iron dioxide (P42/mnm) | r2SCAN meta-GGA | magnetization M: 0.67 μB per atom
InCu5Te4 (P1) | r2SCAN meta-GGA | magnetization M: 0.00 μB per atom